{"compound": "SrPbSe2", "space_group": "Fd-3m, no. 227", "system": "substitutional Na impurity at the Sr site (Na_Sr)", "method": "r2SCAN, against HSE06's band edges", "defect PL peak position [eV]": 1.86, "classical energy barrier to non-radiative capture at the defect [eV]": 1.84}